[r2SCAN meta-GGA] Ti4AlC3 [P63/mmc]: volume per atom = 12.1 Å^3/atom
[r2SCAN+rVV10] IrAsSe [Pca21], (010) face: surface energy = 1.25 J/m2